Calculated properties

- CuO (copper(II) oxide) (space group Cmce, no. 64): SCAN mean density of states in a window of roughly ±0.4 eV centred on EF 0.600 states/eV per atom